Computed values

PET-OMAD-S (machine-learned potential) run on GaZn2Zr (space group P4/mmm), neutral Zn_Zr center, pure-element reservoirs, 32-atom supercell finished: formation enthalpy = 2.77 eV
PBEsol run on Al2Ba3Si2 (space group Immm) finished: electronic density of states near the Fermi level (within about 0.4 eV) = 0.539 states/eV per atom
rev-vdW-DF2 run on magnesium indium selenide (space group R-3m), Fe_Mg center, 1-in-4 replacement finished: length of lattice vector a = 4.077 Å, lattice parameter c = 39.91 Å, average nearest-neighbor distance at the 6-coordinate dopant site = 2.619 Å, relative variation of the volume per atom = -0.926 %
PBE run on In4Ga2PAs5 (space group P3m1), Sn substituting for As (site 2 of 5), 1 in 15 (remark: doubtful) finished: net spin magnetisation per cell = 0.005 μ_B, largest single-site spin moment (m_max) = 0.001 μ_B